DFT results

formula	symmetry	lab value	theory	elastic Debye temperature [K]
ScTlGeCl6	P312	-	DFT-PBEsol	146.1
Pd4NiPt4	I4/mmm, #139	-	PET-OMat-S (machine-learned potential)	251.1
Rb2In2As2O	C2/m, #12	-	DFT-PBEsol	207.0
CsKPdH6	F-43m, #216	-	WC	172.1
Sr3PSb	Pmmn	-	DFT (r2SCAN)	242.9
Cu2Ga4P2Se3S	C2, #5	-	hybrid DFT (HSE06)	338.3
NbReS2Te2	Imm2	-	DFT-PBEsol	200.7
KSnH	P21/m	-	DFT-PBEsol	189.8
Ti3Mo	Fm-3m, #225	Ti0.75Mo0.25 (alloy, bcc (β), Im-3m): Debye temperature = 320 K (calorimetric, low-temperature specific heat)	PET-OMat-S (machine-learned potential)	84.97
Mg3NiO4	Cmmm, #65	-	hybrid DFT (HSE06)	843.1
Ag2AlGaS4	I-4	-	DFT (LDA)	275.7
Ca4SbTe2Br	Cccm, #66	-	PET-MAD-S 1.6+D3(BJ) (machine-learned potential)	264.5
Ti2TaP	Cmcm, #63	-	DFT (r2SCAN)	454.8
CoCuInSb	Pmn21, #31	-	PET-OMat-S (machine-learned potential)	270.9
Zn7S3Se4	Imm2, #44	-	MACE-MPA-0 (machine-learned potential)	292.6
TiAgZnIn	P4mm, #99	-	DFT-PBEsol	299.5
niobium hemicarbide	Pnma, #62	NbC0.5 (alloy, rhombic): Debye temperature = 662 K (calorimetric)	DFT-PBEsol	544.5
InGa2Al3P6	C2	-	PET-OMAD-S (machine-learned potential)	408.8
Ca2PoTe	P4/mmm, #123	-	hybrid DFT (HSE06)	220.0
MgCdTe2	Cm, #8	-	DFT-PBEsol	168.4
Ta11Nb	Cmmm, #65	-	DFT-PBEsol	263.8
K3F2Br	Immm, #71	-	DFT-PBEsol	231.8
V5Cr	Cmmm, #65	-	DFT-PBEsol	333.2
In2HfSiO7	Cm	-	DFT-PBEsol	370.3